Simulation summary

HISS gives In3P2Sb [Cm] a theoretical band gap E$_{g}$ of 0.6 eV.